Task: estimate the PBEsol result for Hf0.5Zr0.5O2:(Gd,F) in the polar Pca2₁ phase, 12.5% cation-site Gd and 6.25% anion-site F (σ = 0, Hf14Zr14Gd4O60F4 SQS (one configuration), homogeneous P reversal through Pbcm, O anions traversing the metal planes) (remark: the same calculation in r2SCAN+rVV10 missed its lab check; real films switch at far lower fields).
Answer: forward-switching intrinsic Ec, from the steepest gradient of the energy–polarization path 15.9 MV/cm and homogeneous-switching coercive field from the path's steepest slope, backward 15.0 MV/cm

Task: estimate the r2SCAN+rVV10 result for polar Pca2₁ Hf0.5Zr0.5O2 containing Zn on 3.12% of cation sites together with compensating O-site vacancies on 1.56% of O sites (Zr16Hf15ZnO63 SQS (one configuration), (001) film strained biaxially by 0%, collective polarization reversal with role reversal of polar and spacer layers) (remark: this method missed its lab check; real films switch at far lower fields).
Answer: forward-switching intrinsic Ec, from the steepest gradient of the energy–polarization path 11.6 MV/cm and homogeneous-switching coercive field from the path's steepest slope, backward 9.6 MV/cm

Q: What does LDA give for polar orthorhombic ZrO2 (space group 29) with a cation-site Sn fraction of 6.25% ((111) thin film, in-plane biaxial strain +2%, one Zr30Sn2O64 quasirandom supercell, homogeneous ferroelectric switching with the path passing through the tetragonal polymorph) (remark: the same calculation in r2SCAN+rVV10 missed its lab check; real films switch at far lower fields)?
A: The forward-switching intrinsic Ec, from the steepest gradient of the energy–polarization path is 7.4 MV/cm and the homogeneous-switching coercive field from the path's steepest slope, backward is 7.6 MV/cm.

Q: What does LDA give for polar orthorhombic (Pca21) ZrO2 with Zn on 3.12% of the cation sites and compensating vacancies on 1.56% of the O sites ((111) film at +2% biaxial strain, one quasi-random Zr31ZnO63 cell, uniform polarization reversal with oxygen crossing the cation planes, through Pbcm) (remark: the same calculation in r2SCAN+rVV10 missed its lab check; real films switch at far lower fields)?
A: The forward-switching intrinsic Ec, from the steepest gradient of the energy–polarization path is 16.0 MV/cm and the homogeneous-switching coercive field from the path's steepest slope, backward is 14.4 MV/cm.

Q: What does LDA give for polar Pca2₁ ZrO2 containing Be on 3.12% of cation sites together with compensating O-site vacancies on 1.56% of O sites ((001) thin film, in-plane biaxial strain -2%, one Zr31BeO63 quasirandom supercell, homogeneous ferroelectric switching with the path passing through the tetragonal polymorph) (remark: the same calculation in r2SCAN+rVV10 missed its lab check; real films switch at far lower fields)?
A: The forward-switching intrinsic Ec, from the steepest gradient of the energy–polarization path is 11.5 MV/cm and the homogeneous-switching coercive field from the path's steepest slope, backward is 14.1 MV/cm.

Task: estimate the LDA result for wz-GaN:Zn,Hf with 16.7% Zn and 16.7% Hf as percentages of all cation sites (Ga32Zn8Hf8N48 SQS (one configuration), (0001) film strained biaxially by 0%, homogeneous +P to -P or reverse switching through the layered hexagonal structure) (remark: the same calculation in r2SCAN+rVV10 missed its lab check; real films switch at far lower fields).
Answer: forward-switching intrinsic Ec, from the steepest gradient of the energy–polarization path 30.9 MV/cm and homogeneous-switching coercive field from the path's steepest slope, backward 31.3 MV/cm

Q: What does PBEsol give for wurtzite BeO alloyed with Mg at 4.17% of the cation sites (zero external stress, single Be46Mg2O48 SQS cell, concerted ferroelectric switching via layered hexagonal geometry) (remark: the same calculation in r2SCAN+rVV10 missed its lab check; real films switch at far lower fields)?
A: The forward-switching intrinsic Ec, from the steepest gradient of the energy–polarization path is 47.2 MV/cm and the homogeneous-switching coercive field from the path's steepest slope, backward is 47.0 MV/cm.

Q: What does LDA give for wurtzite ZnO alloyed with Ca at 25% of the cation sites (Zn36Ca12O48 SQS (one configuration), (0001) film strained biaxially by -1%, homogeneous +P to -P or reverse switching through the layered hexagonal structure) (remark: the same calculation in r2SCAN+rVV10 missed its lab check; real films switch at far lower fields)?
A: The forward-switching intrinsic Ec, from the steepest gradient of the energy–polarization path is 47.7 MV/cm and the homogeneous-switching coercive field from the path's steepest slope, backward is 47.0 MV/cm.

Task: estimate the PBEsol result for wurtzite GaN with Mg on 16.7% of the cation sites and Ti on 16.7% of the cation sites ((0001) film at -2% biaxial strain, one quasi-random Ga32Mg8Ti8N48 cell, uniform polarization reversal through the layered hexagonal structure) (remark: the same calculation in r2SCAN+rVV10 missed its lab check; real films switch at far lower fields).
Answer: forward-switching intrinsic Ec, from the steepest gradient of the energy–polarization path 36.1 MV/cm and homogeneous-switching coercive field from the path's steepest slope, backward 35.5 MV/cm

Q: What does r2SCAN+rVV10 give for polar orthorhombic Hf0.5Zr0.5O2 (space group 29) with a cation-site Ti fraction of 12.5% (ε = -2% (biaxial), (111) film, Hf14Zr14Ti4O64 SQS supercell, uniform P reversal, oxygen moving across the cation planes via a Pbcm structure) (remark: this method missed its lab check; real films switch at far lower fields)?
A: The forward-switching intrinsic Ec, from the steepest gradient of the energy–polarization path is 12.6 MV/cm and the homogeneous-switching coercive field from the path's steepest slope, backward is 12.3 MV/cm.

Task: estimate the PBEsol result for Mg,W-codoped polar orthorhombic ZrO2 (Pca2₁) with 6.25% Mg and 6.25% W on the cation sites (fully relaxed at zero stress, one Zr28Mg2W2O64 special quasirandom structure, uniform switching path that exchanges the polar and spacer layers) (remark: the same calculation in r2SCAN+rVV10 missed its lab check; another path to the same state is lower; real films switch at far lower fields).
Answer: forward-switching intrinsic Ec, from the steepest gradient of the energy–polarization path 11.4 MV/cm and homogeneous-switching coercive field from the path's steepest slope, backward 9.3 MV/cm

Q: What does PBEsol give for Y,V-codoped polar orthorhombic ZrO2 (Pca2₁) with 9.38% Y and 9.38% V on the cation sites (fully relaxed at zero stress, one Zr26Y3V3O64 special quasirandom structure, uniform switching path that exchanges the polar and spacer layers) (remark: the same calculation in r2SCAN+rVV10 missed its lab check; the polar phase is strongly distorted; real films switch at far lower fields)?
A: The forward-switching intrinsic Ec, from the steepest gradient of the energy–polarization path is 4.1 MV/cm and the homogeneous-switching coercive field from the path's steepest slope, backward is 4.7 MV/cm.

Q: What does PBEsol give for wurtzite AlN with Zn on 16.7% of the cation sites and Si on 16.7% of the cation sites ((0001) film at +3% biaxial strain, one quasi-random Al32Zn8Si8N48 cell, uniform polarization reversal through the layered hexagonal structure) (remark: the same calculation in r2SCAN+rVV10 missed its lab check; real films switch at far lower fields)?
A: The forward-switching intrinsic Ec, from the steepest gradient of the energy–polarization path is 27.8 MV/cm and the homogeneous-switching coercive field from the path's steepest slope, backward is 27.9 MV/cm.

Q: What does LDA give for Al,Ta-codoped polar orthorhombic Hf0.5Zr0.5O2 (Pca2₁) with 6.25% Al and 6.25% Ta on the cation sites (ε = 0% (biaxial), (001) film, Hf14Zr14Al2Ta2O64 SQS supercell, uniform P reversal, oxygen moving across the cation planes via a Pbcm structure) (remark: the same calculation in r2SCAN+rVV10 missed its lab check; real films switch at far lower fields)?
A: The forward-switching intrinsic Ec, from the steepest gradient of the energy–polarization path is 15.3 MV/cm and the homogeneous-switching coercive field from the path's steepest slope, backward is 15.8 MV/cm.

Q: What does LDA give for polar orthorhombic Hf0.75Zr0.25O2 (space group 29) with a cation-site Ge fraction of 6.25% (unstressed, one Hf23Zr7Ge2O64 SQS, uniform polarization inversion, polar → tetragonal → reversed polar) (remark: the same calculation in r2SCAN+rVV10 missed its lab check; real films switch at far lower fields)?
A: The forward-switching intrinsic Ec, from the steepest gradient of the energy–polarization path is 10.7 MV/cm and the homogeneous-switching coercive field from the path's steepest slope, backward is 10.9 MV/cm.

Task: estimate the r2SCAN+rVV10 result for wz-AlN:Ca,Hf with 8.33% Ca and 8.33% Hf as percentages of all cation sites (Al40Ca4Hf4N48 SQS (one configuration), (0001) film strained biaxially by +1%, homogeneous +P to -P or reverse switching through the layered hexagonal structure) (remark: this method missed its lab check; real films switch at far lower fields).
Answer: forward-switching intrinsic Ec, from the steepest gradient of the energy–polarization path 27.6 MV/cm and homogeneous-switching coercive field from the path's steepest slope, backward 26.2 MV/cm

Task: estimate the PBEsol result for wurtzite GaN with Be on 25% of the cation sites and Si on 25% of the cation sites (stress-free, one quasi-random Ga24Be12Si12N48 cell, uniform polarization reversal through the layered hexagonal structure) (remark: the same calculation in r2SCAN+rVV10 missed its lab check; real films switch at far lower fields).
Answer: forward-switching intrinsic Ec, from the steepest gradient of the energy–polarization path 39.5 MV/cm and homogeneous-switching coercive field from the path's steepest slope, backward 40.7 MV/cm

Q: What does r2SCAN+rVV10 give for wz-GaN:Ca,Zr with 16.7% Ca and 16.7% Zr as percentages of all cation sites (Ga32Ca8Zr8N48 SQS (one configuration), (0001) film strained biaxially by +2%, homogeneous +P to -P or reverse switching through the layered hexagonal structure) (remark: this method missed its lab check; real films switch at far lower fields)?
A: The forward-switching intrinsic Ec, from the steepest gradient of the energy–polarization path is 21.3 MV/cm and the homogeneous-switching coercive field from the path's steepest slope, backward is 21.4 MV/cm.

Task: estimate the r2SCAN result for polar orthorhombic (Pca21) Hf0.5Zr0.5O2 with Sr on 3.12% of the cation sites and Ta on 6.25% of the cation sites (stress-free, one quasi-random Zr15Hf14Ta2SrO64 cell, uniform polarization reversal with the polar and spacer layers swapping roles) (remark: the same calculation in r2SCAN+rVV10 missed its lab check; real films switch at far lower fields).
Answer: forward-switching intrinsic Ec, from the steepest gradient of the energy–polarization path 11.8 MV/cm and homogeneous-switching coercive field from the path's steepest slope, backward 11.4 MV/cm

Q: What does PBEsol give for wz-AlN:Zn,Zr with 8.33% Zn and 8.33% Zr as percentages of all cation sites (Al40Zn4Zr4N48 SQS (one configuration), (0001) film strained biaxially by +1%, homogeneous +P to -P or reverse switching through the layered hexagonal structure) (remark: the same calculation in r2SCAN+rVV10 missed its lab check; real films switch at far lower fields)?
A: The forward-switching intrinsic Ec, from the steepest gradient of the energy–polarization path is 23.9 MV/cm and the homogeneous-switching coercive field from the path's steepest slope, backward is 24.1 MV/cm.

Task: estimate the PBEsol result for wz-AlN:Mg,Hf with 16.7% Mg and 16.7% Hf as percentages of all cation sites (Al32Mg8Hf8N48 SQS (one configuration), (0001) film strained biaxially by 0%, homogeneous +P to -P or reverse switching through the layered hexagonal structure) (remark: the same calculation in r2SCAN+rVV10 missed its lab check; real films switch at far lower fields).
Answer: forward-switching intrinsic Ec, from the steepest gradient of the energy–polarization path 21.4 MV/cm and homogeneous-switching coercive field from the path's steepest slope, backward 21.0 MV/cm

Q: What does PBEsol give for wurtzite GaN with Zn on 4.17% of the cation sites and Sn on 4.17% of the cation sites (stress-free, one quasi-random Ga44Zn2Sn2N48 cell, uniform polarization reversal through the layered hexagonal structure) (remark: the same calculation in r2SCAN+rVV10 missed its lab check; real films switch at far lower fields)?
A: The forward-switching intrinsic Ec, from the steepest gradient of the energy–polarization path is 36.7 MV/cm and the homogeneous-switching coercive field from the path's steepest slope, backward is 36.6 MV/cm.

Task: estimate the r2SCAN+rVV10 result for polar orthorhombic (Pca21) Hf0.5Zr0.5O2 ((101) film at +2% biaxial strain, one quasi-random Hf16Zr16O64 cell, uniform polarization reversal through the tetragonal structure) (remark: this method missed its lab check; the tetragonal structure is distorted; real films switch at far lower fields).
Answer: forward-switching intrinsic Ec, from the steepest gradient of the energy–polarization path 10.7 MV/cm and homogeneous-switching coercive field from the path's steepest slope, backward 10.4 MV/cm

Q: What does PBEsol give for polar orthorhombic (Pca21) Hf0.5Zr0.5O2 with Se on 3.12% of the anion sites (unstressed, one Hf16Zr16O62Se2 SQS, uniform polarization inversion, polar → tetragonal → reversed polar) (remark: the same calculation in r2SCAN+rVV10 missed its lab check; the tetragonal structure is distorted; real films switch at far lower fields)?
A: The forward-switching intrinsic Ec, from the steepest gradient of the energy–polarization path is 15.7 MV/cm and the homogeneous-switching coercive field from the path's steepest slope, backward is 13.6 MV/cm.